Relaxed structures from a DFT study of atomic Cl adsorbed on Al-terminated θ-CuAl2(001) precovered with 5.5 Cu per nm²

They can include metastable forms and reference structures, such as a clean host or a free molecule. Learned potentials proposed many of the starting structures, and made any amorphous part.

A slab (64 Al and 32 Cu atoms), relaxed in rev-vdW-DF2 with the first 48 atoms held:
96
Lattice="12.0884 0 0 0 12.0884 0 0 0 22.5" pbc="T T F"
Al 3.979 0.957 6
Al 10.023 0.957 6
Al 0.957 2.065 6
Al 7.001 2.065 6
Al 5.088 3.979 6
Al 11.132 3.979 6
Al 2.065 5.088 6
Al 8.11 5.088 6
Al 3.979 7.001 6
Al 10.023 7.001 6
Al 0.957 8.11 6
Al 7.001 8.11 6
Al 5.088 10.023 6
Al 11.132 10.023 6
Al 2.065 11.132 6
Al 8.11 11.132 6
Cu 0 0 7.218
Cu 6.044 0 7.218
Cu 3.022 3.022 7.218
Cu 9.066 3.022 7.218
Cu 0 6.044 7.218
Cu 6.044 6.044 7.218
Cu 3.022 9.066 7.218
Cu 9.066 9.066 7.218
Al 2.065 0.957 8.435
Al 8.11 0.957 8.435
Al 5.088 2.065 8.435
Al 11.132 2.065 8.435
Al 0.957 3.979 8.435
Al 7.001 3.979 8.435
Al 3.979 5.088 8.435
Al 10.023 5.088 8.435
Al 2.065 7.001 8.435
Al 8.11 7.001 8.435
Al 5.088 8.11 8.435
Al 11.132 8.11 8.435
Al 0.957 10.023 8.435
Al 7.001 10.023 8.435
Al 3.979 11.132 8.435
Al 10.023 11.132 8.435
Cu 0 0 9.653
Cu 6.044 0 9.653
Cu 3.022 3.022 9.653
Cu 9.066 3.022 9.653
Cu 0 6.044 9.653
Cu 6.044 6.044 9.653
Cu 3.022 9.066 9.653
Cu 9.066 9.066 9.653
Al 0.947 2.1 10.639
Al 8.158 11.173 10.652
Al 3.978 0.9 10.801
Al 5.099 3.929 10.806
Al 8.06 5.111 10.803
Al 3.901 6.93 10.758
Al 9.985 7.029 10.755
Al 0.919 8.179 10.81
Al 5.121 9.982 10.812
Al 10.037 1.036 10.909
Al 7.051 2.04 10.883
Al 11.152 4.021 10.876
Al 1.972 5.024 10.931
Al 7.008 8.027 10.904
Al 11.106 10.148 10.936
Al 2.029 11.083 10.879
Cu 11.974 6.157 12.043
Cu 9.048 9.099 12.027
Cu 12.062 0.198 12.097
Cu 9.143 3.158 12.061
Cu 5.94 5.986 12.109
Cu 3 8.989 12.084
Cu 3.015 2.949 12.198
Cu 6.237 12.003 12.221
Cu 0.921 10.126 13.037
Al 5.196 2.154 13.089
Al 3.852 5.176 13.121
Al 9.674 5.488 13.054
Al 2.566 0.502 13.195
Al 11.213 8.389 13.21
Al 0.78 2.477 13.25
Al 4.837 7.864 13.273
Al 6.793 9.655 13.284
Al 8.617 11.599 13.276
Al 7.077 4.266 13.376
Cu 7.737 7.248 13.407
Al 1.822 7.3 13.42
Al 4.314 10.683 13.361
Cu 7.599 1.769 13.463
Cu 1.459 4.804 13.546
Al 10.346 1.474 13.877
Cu 8.987 9.377 14.406
Cu 0.481 0.396 14.493
Cu 9.119 3.491 14.508
Cu 11.796 6.37 14.486
Al 10.945 10.776 14.545
Al 11.425 4.026 14.82
Al 9.604 7.205 15.171

A slab (64 Al and 32 Cu atoms), relaxed in rev-vdW-DF2 with the first 48 atoms held:
96
Lattice="12.0884 0 0 0 12.0884 0 0 0 22.5" pbc="T T F"
Al 3.979 0.957 6
Al 10.023 0.957 6
Al 0.957 2.065 6
Al 7.001 2.065 6
Al 5.088 3.979 6
Al 11.132 3.979 6
Al 2.065 5.088 6
Al 8.11 5.088 6
Al 3.979 7.001 6
Al 10.023 7.001 6
Al 0.957 8.11 6
Al 7.001 8.11 6
Al 5.088 10.023 6
Al 11.132 10.023 6
Al 2.065 11.132 6
Al 8.11 11.132 6
Cu 0 0 7.218
Cu 6.044 0 7.218
Cu 3.022 3.022 7.218
Cu 9.066 3.022 7.218
Cu 0 6.044 7.218
Cu 6.044 6.044 7.218
Cu 3.022 9.066 7.218
Cu 9.066 9.066 7.218
Al 2.065 0.957 8.435
Al 8.11 0.957 8.435
Al 5.088 2.065 8.435
Al 11.132 2.065 8.435
Al 0.957 3.979 8.435
Al 7.001 3.979 8.435
Al 3.979 5.088 8.435
Al 10.023 5.088 8.435
Al 2.065 7.001 8.435
Al 8.11 7.001 8.435
Al 5.088 8.11 8.435
Al 11.132 8.11 8.435
Al 0.957 10.023 8.435
Al 7.001 10.023 8.435
Al 3.979 11.132 8.435
Al 10.023 11.132 8.435
Cu 0 0 9.653
Cu 6.044 0 9.653
Cu 3.022 3.022 9.653
Cu 9.066 3.022 9.653
Cu 0 6.044 9.653
Cu 6.044 6.044 9.653
Cu 3.022 9.066 9.653
Cu 9.066 9.066 9.653
Al 3.949 0.937 10.601
Al 0.93 8.123 10.631
Al 6.98 8.113 10.642
Al 9.961 0.915 10.667
Al 5.072 4.002 10.782
Al 11.183 4.013 10.833
Al 2.055 5.032 10.8
Al 8.108 5.055 10.811
Al 3.952 6.976 10.812
Al 9.995 7.001 10.809
Al 0.976 2.057 10.885
Al 7.05 2.052 10.851
Al 5.028 10.008 10.927
Al 11.054 10.006 10.939
Al 1.977 11.1 10.89
Al 8.029 11.111 10.905
Cu 9.192 2.968 12.002
Cu 5.909 0.077 12.081
Cu 11.902 0.084 12.056
Cu 3.06 2.806 12.157
Cu 6.003 6.014 12.194
Cu 12.037 6.093 12.183
Cu 2.884 9.043 12.201
Cu 8.911 9.083 12.214
Cu 5.487 2.51 12.74
Cu 0.515 8.642 12.935
Cu 6.569 8.622 12.948
Al 3.434 0.19 13.04
Al 2.147 6.737 13.07
Al 8.175 6.754 13.055
Al 11.38 2.385 13.241
Al 9.474 0.353 13.34
Al 1.278 4.163 13.32
Al 7.353 4.106 13.389
Al 4.188 4.743 13.49
Al 10.201 4.889 13.514
Cu 4.784 10.168 13.476
Cu 10.817 10.259 13.495
Al 4.531 7.586 13.58
Al 10.546 7.674 13.579
Al 1.295 10.805 13.73
Al 7.318 10.827 13.729
Al 1.59 1.591 14.437
Al 7.225 1.557 14.399
Cu 9.275 2.76 14.427
Cu 11.65 0.296 14.533
Cu 5.338 0.22 14.553
Al 4.076 2.389 14.832

A slab (64 Al, 1 Cl and 32 Cu atoms), relaxed in rev-vdW-DF2 with the first 48 atoms held:
97
Lattice="12.0884 0 0 0 12.0884 0 0 0 22.5" pbc="T T F"
Al 3.979 0.957 6
Al 10.023 0.957 6
Al 0.957 2.065 6
Al 7.001 2.065 6
Al 5.088 3.979 6
Al 11.132 3.979 6
Al 2.065 5.088 6
Al 8.11 5.088 6
Al 3.979 7.001 6
Al 10.023 7.001 6
Al 0.957 8.11 6
Al 7.001 8.11 6
Al 5.088 10.023 6
Al 11.132 10.023 6
Al 2.065 11.132 6
Al 8.11 11.132 6
Cu 0 0 7.218
Cu 6.044 0 7.218
Cu 3.022 3.022 7.218
Cu 9.066 3.022 7.218
Cu 0 6.044 7.218
Cu 6.044 6.044 7.218
Cu 3.022 9.066 7.218
Cu 9.066 9.066 7.218
Al 2.065 0.957 8.435
Al 8.11 0.957 8.435
Al 5.088 2.065 8.435
Al 11.132 2.065 8.435
Al 0.957 3.979 8.435
Al 7.001 3.979 8.435
Al 3.979 5.088 8.435
Al 10.023 5.088 8.435
Al 2.065 7.001 8.435
Al 8.11 7.001 8.435
Al 5.088 8.11 8.435
Al 11.132 8.11 8.435
Al 0.957 10.023 8.435
Al 7.001 10.023 8.435
Al 3.979 11.132 8.435
Al 10.023 11.132 8.435
Cu 0 0 9.653
Cu 6.044 0 9.653
Cu 3.022 3.022 9.653
Cu 9.066 3.022 9.653
Cu 0 6.044 9.653
Cu 6.044 6.044 9.653
Cu 3.022 9.066 9.653
Cu 9.066 9.066 9.653
Al 0.978 2.075 10.654
Al 5.045 4.006 10.696
Al 10.076 7.076 10.741
Al 8.095 11.108 10.653
Al 6.985 2.114 10.796
Al 11.175 3.978 10.802
Al 2.04 5.077 10.849
Al 8.169 5.155 10.782
Al 3.948 7.011 10.841
Al 6.99 8.122 10.817
Al 5.073 10.048 10.825
Al 11.13 10.034 10.842
Al 2.088 11.107 10.75
Al 9.987 0.936 10.893
Al 4.054 0.997 10.868
Al 0.99 8.092 10.862
Cu 0.014 0.024 12.032
Cu 9.105 3.064 12.062
Cu 6.04 6.005 12.144
Cu 3.031 9.131 12.058
Cu 6.104 0.08 12.176
Cu 3.016 3.059 12.271
Cu 12.073 6.093 12.255
Cu 9.101 9.118 12.274
Al 2.265 0.658 12.823
Cu 8.502 11.763 12.925
Cu 5.753 3.49 12.984
Al 3.89 5.291 13.047
Cu 9.641 6.485 13.079
Al 11.363 8.332 13.111
Al 6.869 9.938 13.059
Al 0.201 2.369 13.166
Al 4.374 10.849 13.427
Al 7.85 4.724 13.526
Al 1.97 7.354 13.516
Al 4.855 7.956 13.475
Cu 10.138 1.32 13.569
Al 7.497 1.821 13.58
Al 10.651 4.335 13.558
Al 7.51 7.465 13.57
Al 1.178 10.193 13.696
Al 10.605 10.868 13.723
Al 1.43 4.656 13.792
Al 4.604 1.48 13.908
Cu 0.36 0.305 14.518
Cu 2.24 2.159 14.721
Cu 3.135 9.211 14.719
Cu 2.773 11.768 14.988
Cl 1.873 4.156 15.97

A slab (64 Al, 1 Cl and 32 Cu atoms), relaxed in rev-vdW-DF2 with the first 48 atoms held:
97
Lattice="12.0884 0 0 0 12.0884 0 0 0 22.5" pbc="T T F"
Al 3.979 0.957 6
Al 10.023 0.957 6
Al 0.957 2.065 6
Al 7.001 2.065 6
Al 5.088 3.979 6
Al 11.132 3.979 6
Al 2.065 5.088 6
Al 8.11 5.088 6
Al 3.979 7.001 6
Al 10.023 7.001 6
Al 0.957 8.11 6
Al 7.001 8.11 6
Al 5.088 10.023 6
Al 11.132 10.023 6
Al 2.065 11.132 6
Al 8.11 11.132 6
Cu 0 0 7.218
Cu 6.044 0 7.218
Cu 3.022 3.022 7.218
Cu 9.066 3.022 7.218
Cu 0 6.044 7.218
Cu 6.044 6.044 7.218
Cu 3.022 9.066 7.218
Cu 9.066 9.066 7.218
Al 2.065 0.957 8.435
Al 8.11 0.957 8.435
Al 5.088 2.065 8.435
Al 11.132 2.065 8.435
Al 0.957 3.979 8.435
Al 7.001 3.979 8.435
Al 3.979 5.088 8.435
Al 10.023 5.088 8.435
Al 2.065 7.001 8.435
Al 8.11 7.001 8.435
Al 5.088 8.11 8.435
Al 11.132 8.11 8.435
Al 0.957 10.023 8.435
Al 7.001 10.023 8.435
Al 3.979 11.132 8.435
Al 10.023 11.132 8.435
Cu 0 0 9.653
Cu 6.044 0 9.653
Cu 3.022 3.022 9.653
Cu 9.066 3.022 9.653
Cu 0 6.044 9.653
Cu 6.044 6.044 9.653
Cu 3.022 9.066 9.653
Cu 9.066 9.066 9.653
Al 0.954 2.101 10.608
Al 5.052 4.011 10.694
Al 10.071 7.072 10.722
Al 8.087 11.099 10.66
Al 4.05 0.965 10.817
Al 6.983 2.106 10.796
Al 11.161 4.003 10.832
Al 8.159 5.153 10.786
Al 7.007 8.095 10.837
Al 5.084 10.017 10.801
Al 11.124 10.035 10.847
Al 2.068 11.076 10.761
Al 9.965 0.943 10.886
Al 2.015 5.068 10.927
Al 3.946 7.005 10.852
Al 0.984 8.087 10.86
Cu 12.074 0.05 12.053
Cu 9.101 3.079 12.079
Cu 3.022 9.097 12.056
Cu 6.073 0.042 12.166
Cu 3.117 3.035 12.199
Cu 6.007 5.999 12.162
Cu 12.044 6.103 12.225
Cu 9.079 9.1 12.276
Al 2.256 0.687 12.748
Cu 8.467 11.736 12.938
Cu 5.771 3.498 12.979
Al 0.111 2.431 13.069
Al 3.873 5.251 13.145
Cu 9.598 6.527 13.052
Al 11.362 8.329 13.114
Al 6.83 9.919 13.062
Al 4.321 10.821 13.415
Al 7.837 4.743 13.53
Al 4.795 7.924 13.524
Cu 10.103 1.298 13.557
Al 7.489 1.804 13.574
Al 10.607 4.405 13.63
Al 1.925 7.349 13.58
Al 7.461 7.468 13.61
Al 1.203 10.215 13.598
Al 10.572 10.834 13.713
Al 4.633 1.455 13.819
Al 1.356 4.697 13.8
Cu 0.273 0.322 14.483
Cu 2.28 2.461 14.477
Cu 3.082 9.212 14.753
Cu 2.811 11.845 14.962
Cl 1.459 1.169 16.352

A slab (64 Al, 1 Cl and 32 Cu atoms), relaxed in rev-vdW-DF2 with the first 48 atoms held:
97
Lattice="12.0884 0 0 0 12.0884 0 0 0 22.5" pbc="T T F"
Al 3.979 0.957 6
Al 10.023 0.957 6
Al 0.957 2.065 6
Al 7.001 2.065 6
Al 5.088 3.979 6
Al 11.132 3.979 6
Al 2.065 5.088 6
Al 8.11 5.088 6
Al 3.979 7.001 6
Al 10.023 7.001 6
Al 0.957 8.11 6
Al 7.001 8.11 6
Al 5.088 10.023 6
Al 11.132 10.023 6
Al 2.065 11.132 6
Al 8.11 11.132 6
Cu 0 0 7.218
Cu 6.044 0 7.218
Cu 3.022 3.022 7.218
Cu 9.066 3.022 7.218
Cu 0 6.044 7.218
Cu 6.044 6.044 7.218
Cu 3.022 9.066 7.218
Cu 9.066 9.066 7.218
Al 2.065 0.957 8.435
Al 8.11 0.957 8.435
Al 5.088 2.065 8.435
Al 11.132 2.065 8.435
Al 0.957 3.979 8.435
Al 7.001 3.979 8.435
Al 3.979 5.088 8.435
Al 10.023 5.088 8.435
Al 2.065 7.001 8.435
Al 8.11 7.001 8.435
Al 5.088 8.11 8.435
Al 11.132 8.11 8.435
Al 0.957 10.023 8.435
Al 7.001 10.023 8.435
Al 3.979 11.132 8.435
Al 10.023 11.132 8.435
Cu 0 0 9.653
Cu 6.044 0 9.653
Cu 3.022 3.022 9.653
Cu 9.066 3.022 9.653
Cu 0 6.044 9.653
Cu 6.044 6.044 9.653
Cu 3.022 9.066 9.653
Cu 9.066 9.066 9.653
Al 0.975 2.08 10.652
Al 5.049 4.005 10.672
Al 10.08 7.079 10.671
Al 8.092 11.107 10.665
Al 4.037 0.957 10.839
Al 7.003 2.115 10.793
Al 11.205 3.993 10.784
Al 8.17 5.149 10.765
Al 3.934 6.987 10.848
Al 6.977 8.111 10.809
Al 5.054 10.043 10.819
Al 11.117 10.002 10.841
Al 2.065 11.071 10.759
Al 9.972 0.955 10.899
Al 2.016 5.036 10.92
Al 0.98 8.065 10.885
Cu 12.043 12.062 12.029
Cu 5.993 5.973 12.134
Cu 3.005 9.08 12.07
Cu 6.085 0.081 12.191
Cu 3.114 2.996 12.197
Cu 9.297 3.14 12.185
Cu 12.054 6.031 12.281
Cu 9.054 9.076 12.256
Al 2.201 0.666 12.761
Cu 9.516 6.301 12.846
Cu 5.728 3.332 12.913
Al 6.79 9.858 13.04
Cu 8.431 11.641 12.983
Al 0.002 2.396 13.086
Al 3.917 5.194 13.14
Al 11.275 8.22 13.134
Al 4.32 10.85 13.416
Al 7.558 1.788 13.546
Al 7.733 4.654 13.497
Al 4.812 7.893 13.501
Cu 10.081 1.17 13.572
Al 1.924 7.296 13.579
Al 7.503 7.401 13.586
Al 1.461 4.566 13.736
Al 1.146 10.175 13.673
Al 10.578 10.767 13.712
Al 10.672 4.483 13.928
Al 4.508 1.464 13.995
Cu 0.316 0.309 14.478
Cu 2.086 2.256 14.563
Cu 3.091 9.2 14.706
Cu 2.721 11.831 14.947
Cl 10.568 4.454 16.079

A slab (64 Al, 1 Cl and 32 Cu atoms), relaxed in rev-vdW-DF2 with the first 48 atoms held:
97
Lattice="12.0884 0 0 0 12.0884 0 0 0 22.5" pbc="T T F"
Al 3.979 0.957 6
Al 10.023 0.957 6
Al 0.957 2.065 6
Al 7.001 2.065 6
Al 5.088 3.979 6
Al 11.132 3.979 6
Al 2.065 5.088 6
Al 8.11 5.088 6
Al 3.979 7.001 6
Al 10.023 7.001 6
Al 0.957 8.11 6
Al 7.001 8.11 6
Al 5.088 10.023 6
Al 11.132 10.023 6
Al 2.065 11.132 6
Al 8.11 11.132 6
Cu 0 0 7.218
Cu 6.044 0 7.218
Cu 3.022 3.022 7.218
Cu 9.066 3.022 7.218
Cu 0 6.044 7.218
Cu 6.044 6.044 7.218
Cu 3.022 9.066 7.218
Cu 9.066 9.066 7.218
Al 2.065 0.957 8.435
Al 8.11 0.957 8.435
Al 5.088 2.065 8.435
Al 11.132 2.065 8.435
Al 0.957 3.979 8.435
Al 7.001 3.979 8.435
Al 3.979 5.088 8.435
Al 10.023 5.088 8.435
Al 2.065 7.001 8.435
Al 8.11 7.001 8.435
Al 5.088 8.11 8.435
Al 11.132 8.11 8.435
Al 0.957 10.023 8.435
Al 7.001 10.023 8.435
Al 3.979 11.132 8.435
Al 10.023 11.132 8.435
Cu 0 0 9.653
Cu 6.044 0 9.653
Cu 3.022 3.022 9.653
Cu 9.066 3.022 9.653
Cu 0 6.044 9.653
Cu 6.044 6.044 9.653
Cu 3.022 9.066 9.653
Cu 9.066 9.066 9.653
Al 0.952 2.1 10.663
Al 5.049 4.004 10.674
Al 10.072 7.076 10.719
Al 5.108 9.995 10.738
Al 8.109 11.114 10.655
Al 6.996 2.12 10.789
Al 11.165 4.001 10.834
Al 8.168 5.148 10.791
Al 3.929 6.966 10.818
Al 0.959 8.096 10.835
Al 7.016 8.084 10.839
Al 2.075 11.105 10.769
Al 4.052 0.973 10.863
Al 9.982 0.954 10.896
Al 11.113 10.048 10.864
Al 1.998 5.038 10.953
Cu 12.061 0.052 12.023
Cu 9.126 3.075 12.086
Cu 6.029 5.961 12.145
Cu 3.012 9.083 12.086
Cu 6.13 0.098 12.16
Cu 3.107 3.016 12.193
Cu 12.055 6.091 12.233
Cu 9.068 9.115 12.291
Al 2.199 0.731 12.826
Cu 5.802 3.447 12.932
Cu 9.607 6.519 13.042
Al 6.763 9.92 13.04
Cu 8.464 11.678 12.967
Al 3.897 5.202 13.135
Al 11.356 8.324 13.112
Al 4.22 11.001 13.129
Al 0.093 2.397 13.209
Al 4.85 7.869 13.372
Al 7.844 4.726 13.539
Al 1.929 7.267 13.485
Al 1.145 10.275 13.52
Cu 10.088 1.261 13.58
Al 7.524 1.787 13.579
Al 10.623 4.416 13.632
Al 7.484 7.467 13.597
Al 10.598 10.855 13.763
Al 4.576 1.541 13.943
Al 1.396 4.638 13.851
Cu 0.342 0.328 14.519
Cu 2.201 2.359 14.595
Cu 3.138 9.208 14.57
Cu 2.828 11.907 14.983
Cl 3.399 10.277 16.533

A slab (64 Al, 1 Cl and 32 Cu atoms), relaxed in rev-vdW-DF2 with the first 48 atoms held:
97
Lattice="12.0884 0 0 0 12.0884 0 0 0 22.5" pbc="T T F"
Al 3.979 0.957 6
Al 10.023 0.957 6
Al 0.957 2.065 6
Al 7.001 2.065 6
Al 5.088 3.979 6
Al 11.132 3.979 6
Al 2.065 5.088 6
Al 8.11 5.088 6
Al 3.979 7.001 6
Al 10.023 7.001 6
Al 0.957 8.11 6
Al 7.001 8.11 6
Al 5.088 10.023 6
Al 11.132 10.023 6
Al 2.065 11.132 6
Al 8.11 11.132 6
Cu 0 0 7.218
Cu 6.044 0 7.218
Cu 3.022 3.022 7.218
Cu 9.066 3.022 7.218
Cu 0 6.044 7.218
Cu 6.044 6.044 7.218
Cu 3.022 9.066 7.218
Cu 9.066 9.066 7.218
Al 2.065 0.957 8.435
Al 8.11 0.957 8.435
Al 5.088 2.065 8.435
Al 11.132 2.065 8.435
Al 0.957 3.979 8.435
Al 7.001 3.979 8.435
Al 3.979 5.088 8.435
Al 10.023 5.088 8.435
Al 2.065 7.001 8.435
Al 8.11 7.001 8.435
Al 5.088 8.11 8.435
Al 11.132 8.11 8.435
Al 0.957 10.023 8.435
Al 7.001 10.023 8.435
Al 3.979 11.132 8.435
Al 10.023 11.132 8.435
Cu 0 0 9.653
Cu 6.044 0 9.653
Cu 3.022 3.022 9.653
Cu 9.066 3.022 9.653
Cu 0 6.044 9.653
Cu 6.044 6.044 9.653
Cu 3.022 9.066 9.653
Cu 9.066 9.066 9.653
Al 0.987 2.071 10.716
Al 5.048 4.007 10.661
Al 10.079 7.077 10.728
Al 8.092 11.102 10.65
Al 4.007 0.94 10.783
Al 6.983 2.103 10.778
Al 11.173 3.972 10.8
Al 8.163 5.158 10.792
Al 3.94 6.984 10.85
Al 6.987 8.118 10.814
Al 5.06 10.043 10.839
Al 11.128 10.029 10.842
Al 2.063 11.079 10.799
Al 9.982 0.938 10.887
Al 2.026 5.035 10.922
Al 0.983 8.082 10.86
Cu 0.008 0.031 12.045
Cu 9.086 3.072 12.058
Cu 6.037 6.006 12.137
Cu 3.018 9.084 12.072
Cu 6.093 0.051 12.189
Cu 3.124 2.989 12.23
Cu 12.077 6.055 12.227
Cu 9.086 9.109 12.267
Al 2.287 0.646 12.866
Cu 5.888 3.489 12.87
Cu 8.489 11.714 12.928
Cu 9.627 6.473 13.044
Al 3.953 5.195 13.132
Al 11.339 8.286 13.105
Al 6.833 9.912 13.058
Al 0.172 2.339 13.293
Al 4.331 10.849 13.445
Al 1.942 7.28 13.549
Al 4.833 7.896 13.491
Cu 10.113 1.288 13.555
Al 7.539 1.793 13.57
Al 10.644 4.338 13.556
Al 7.869 4.75 13.564
Al 7.504 7.464 13.567
Al 1.128 10.124 13.662
Al 10.59 10.834 13.713
Al 4.676 1.562 13.794
Al 1.459 4.605 13.763
Cu 0.325 0.255 14.538
Cu 2.142 2.26 14.699
Cu 3.106 9.141 14.7
Cu 2.622 11.595 15.016
Cl 4.135 1.961 15.998

A slab (64 Al and 32 Cu atoms), relaxed in rev-vdW-DF2 with the first 48 atoms held:
96
Lattice="12.0884 0 0 0 12.0884 0 0 0 22.5" pbc="T T F"
Al 3.979 0.957 6
Al 10.023 0.957 6
Al 0.957 2.065 6
Al 7.001 2.065 6
Al 5.088 3.979 6
Al 11.132 3.979 6
Al 2.065 5.088 6
Al 8.11 5.088 6
Al 3.979 7.001 6
Al 10.023 7.001 6
Al 0.957 8.11 6
Al 7.001 8.11 6
Al 5.088 10.023 6
Al 11.132 10.023 6
Al 2.065 11.132 6
Al 8.11 11.132 6
Cu 0 0 7.218
Cu 6.044 0 7.218
Cu 3.022 3.022 7.218
Cu 9.066 3.022 7.218
Cu 0 6.044 7.218
Cu 6.044 6.044 7.218
Cu 3.022 9.066 7.218
Cu 9.066 9.066 7.218
Al 2.065 0.957 8.435
Al 8.11 0.957 8.435
Al 5.088 2.065 8.435
Al 11.132 2.065 8.435
Al 0.957 3.979 8.435
Al 7.001 3.979 8.435
Al 3.979 5.088 8.435
Al 10.023 5.088 8.435
Al 2.065 7.001 8.435
Al 8.11 7.001 8.435
Al 5.088 8.11 8.435
Al 11.132 8.11 8.435
Al 0.957 10.023 8.435
Al 7.001 10.023 8.435
Al 3.979 11.132 8.435
Al 10.023 11.132 8.435
Cu 0 0 9.653
Cu 6.044 0 9.653
Cu 3.022 3.022 9.653
Cu 9.066 3.022 9.653
Cu 0 6.044 9.653
Cu 6.044 6.044 9.653
Cu 3.022 9.066 9.653
Cu 9.066 9.066 9.653
Al 0.967 2.089 10.66
Al 5.048 4.011 10.685
Al 10.074 7.074 10.734
Al 8.095 11.106 10.655
Al 4.047 0.965 10.833
Al 6.987 2.11 10.792
Al 11.176 3.988 10.821
Al 8.163 5.155 10.783
Al 3.942 6.998 10.846
Al 6.991 8.114 10.817
Al 5.068 10.039 10.819
Al 11.127 10.034 10.839
Al 2.075 11.088 10.759
Al 9.981 0.945 10.891
Al 2.015 5.053 10.931
Al 0.991 8.082 10.862
Cu 12.08 0.037 12.036
Cu 9.107 3.077 12.074
Cu 3.017 9.106 12.069
Cu 6.097 0.073 12.176
Cu 3.11 3.024 12.193
Cu 6.013 5.993 12.152
Cu 12.069 6.091 12.243
Cu 9.093 9.112 12.282
Al 2.251 0.679 12.777
Cu 8.494 11.725 12.937
Cu 5.777 3.454 12.955
Al 3.894 5.229 13.138
Cu 9.624 6.524 13.07
Al 11.377 8.34 13.109
Al 6.837 9.924 13.051
Al 0.15 2.4 13.191
Al 4.343 10.861 13.413
Al 7.838 4.734 13.522
Al 4.813 7.923 13.494
Cu 10.117 1.301 13.569
Al 7.508 1.796 13.577
Al 10.629 4.391 13.598
Al 1.941 7.343 13.59
Al 7.479 7.463 13.575
Al 1.19 10.231 13.708
Al 10.615 10.87 13.73
Al 1.413 4.655 13.848
Al 4.592 1.489 13.938
Cu 0.368 0.342 14.517
Cu 2.236 2.325 14.562
Cu 3.126 9.232 14.733
Cu 2.786 11.875 14.964
